DFT results

## Ga2AlB2N5 [Imm2, No. 44], +1.8% shear strain between [010] and [001]
r²SCAN results
photon energy at which the absorption coefficient reaches 10 μm⁻¹: 4.948 eV
optical reflectivity at a wavelength of 589 nm: 15.03 %
index of refraction at 589 nm: 2.267
absorption index k at 589 nm: 0.000
index of refraction at 193 nm: 2.794
absorption index k at 193 nm: 0.494